First-principles data

Formula  Case  Method  Remark  Segregation energy from a substitutional site in bulk Ru (negative if bound) (most stable site) [eV]
Ni at the (11-21)[1-100] symmetric tilt grain boundary in hcp Ru  one solute atom per 0.84 nm²  DFT (r2SCAN)  this method missed its lab check  -0.41